First-principles data

Within DFT (r2SCAN), a (001)-oriented CaLaCuSe2S surface (Cmcm) (a half-occupied layer of CaCuS termination above Se) is found to have a Δz of surface Ca (positive away from the slab center) of -0.87 angstrom, a Δz of surface S (positive away from the slab center) of -0.09 angstrom and a Δz of surface Cu (positive away from the slab center) of -0.27 angstrom. Within hybrid DFT (HSE06), substitutional Ni on the Zn site in schafarzikite-type ZnSb2O4 is found to have an ε(+/0) − Ev of 0.40 eV and an Ec − ε(+/0) of 3.22 eV.